When a surface Ti atom (bonded to 5 O, and to O of the adsorbate; 1.6 Å below the adsorbate-free surface's top heavy atom) beside intact adsorbed O3 on OH-terminated anatase TiO₂(001) (4.7 terminal OH nm⁻²) (adsorption density 0.78 nm⁻²) is calculated with r2SCAN+rVV10 (remark: the real surface's full reconstruction is left out), the shortest bond length Ti-O is 1.82 Å, the longest bond length Ti-O is 1.94 Å and the bond length Ti-O (to the adsorbate) is 2.50 Å.